r2SCAN+rVV10 predicts that Mo(CO)6 on the unpassivated (111) face of bixbyite-phase Y2O3 (associative (non-dissociative) adsorption at 0.52 nm⁻²) has a deformation energy of the surface of 1.31 eV, a deformation energy of the adsorbate of 1.90 eV, an interaction energy of the deformed adsorbate and surface of -5.30 eV and a nonlocal dispersion term of the adsorption energy of -0.59 eV. r2SCAN+rVV10 predicts that pyridine adsorbed on Si0.5Ge0.5(100), with OH on each dimer's Si and H on its Ge, on alternate sides of the row (associative (non-dissociative) adsorption at 0.82 nm⁻²) (remark: one random arrangement of the alloy) has a deformation energy of the surface of 0.14 eV, a deformation energy of the adsorbate of 0.01 eV, an interaction energy of the deformed adsorbate and surface of -0.94 eV and a nonlocal dispersion term of the adsorption energy of -0.25 eV. r2SCAN+rVV10 gives MeSO3H adsorbed on Mo(110), with half a layer of O in threefold hollows (2×1) (associative (non-dissociative) adsorption at 0.89 nm⁻²) (remark: at best metastable, as a reacted form is lower in r2SCAN+rVV10) a deformation energy of the surface of 0.19 eV, a deformation energy of the adsorbate of 0.36 eV, an interaction energy of the deformed adsorbate and surface of -1.82 eV and a nonlocal dispersion term of the adsorption energy of -0.38 eV. r2SCAN+rVV10 predicts that InMe3 adsorbed on hydroxylated bixbyite In2O3(111), with 3.4 bridging OH per nm² (associative (non-dissociative) adsorption at 0.56 nm⁻²) (remark: at best metastable, as a reacted form is lower in r2SCAN+rVV10) has a deformation energy of the surface of 0.13 eV, a deformation energy of the adsorbate of 0.26 eV, an interaction energy of the deformed adsorbate and surface of -1.95 eV and a nonlocal dispersion term of the adsorption energy of -0.46 eV. r2SCAN+rVV10 predicts that Ta(NtBu)(NEt2)3 adsorbed on a free sheet of graphene (associative (non-dissociative) adsorption at 0.68 nm⁻²) has a deformation energy of the surface of 0.01 eV, a deformation energy of the adsorbate of 0.04 eV, an interaction energy of the deformed adsorbate and surface of -0.98 eV and a nonlocal dispersion term of the adsorption energy of -0.75 eV. r2SCAN+rVV10 predicts that Si(OEt)4 adsorbed on β-Si3N4(0001) with 6.0 OH and 6.0 NH per nm² (coverage 0.67 per nm², intact) (remark: the surface is metastable, as it has a lower form) has a deformation energy of the surface of 0.43 eV, a deformation energy of the adsorbate of 0.20 eV, an interaction energy of the deformed adsorbate and surface of -1.80 eV and a nonlocal dispersion term of the adsorption energy of -0.61 eV. r2SCAN+rVV10 gives phenol adsorbed on bare Rh(111) (coverage 1.01 per nm², intact) a deformation energy of the surface of 0.29 eV, a deformation energy of the adsorbate of 1.41 eV, an interaction energy of the deformed adsorbate and surface of -4.58 eV and a nonlocal dispersion term of the adsorption energy of -0.79 eV. r2SCAN+rVV10 gives SiH3(NMe2) adsorbed on bare TiN(100) (associative (non-dissociative) adsorption at 0.86 nm⁻²) a deformation energy of the surface of 0.40 eV, a deformation energy of the adsorbate of 2.44 eV, an interaction energy of the deformed adsorbate and surface of -4.67 eV and a nonlocal dispersion term of the adsorption energy of -0.52 eV. r2SCAN+rVV10 predicts that MeSO3H adsorbed on W(110), with half a layer of O in threefold hollows (2×1) (associative (non-dissociative) adsorption at 0.88 nm⁻²) (remark: at best metastable, as a reacted form is lower in r2SCAN+rVV10) has a deformation energy of the surface of 0.23 eV, a deformation energy of the adsorbate of 0.33 eV, an interaction energy of the deformed adsorbate and surface of -1.72 eV and a nonlocal dispersion term of the adsorption energy of -0.39 eV. r2SCAN+rVV10 gives benzene adsorbed on bare cubic TaN(100), distorted (associative (non-dissociative) adsorption at 0.65 nm⁻²) (remark: the thin slab distorts; the surface is metastable, as it has a lower form) a deformation energy of the surface of 0.89 eV, a deformation energy of the adsorbate of 2.15 eV, an interaction energy of the deformed adsorbate and surface of -4.99 eV and a nonlocal dispersion term of the adsorption energy of -0.65 eV. r2SCAN+rVV10 gives AlMeCl2 adsorbed on bare anatase TiO2(101) (coverage 0.86 per nm², intact) a deformation energy of the surface of 0.94 eV, a deformation energy of the adsorbate of 0.92 eV, an interaction energy of the deformed adsorbate and surface of -4.45 eV and a nonlocal dispersion term of the adsorption energy of -0.40 eV. r2SCAN+rVV10 gives GaEt3 adsorbed on α-cristobalite SiO2(101) with 4.9 Si-CH3 per nm² (associative (non-dissociative) adsorption at 0.61 nm⁻²) a deformation energy of the surface of 0.02 eV, a deformation energy of the adsorbate of 0.02 eV, an interaction energy of the deformed adsorbate and surface of -0.61 eV and a nonlocal dispersion term of the adsorption energy of -0.38 eV.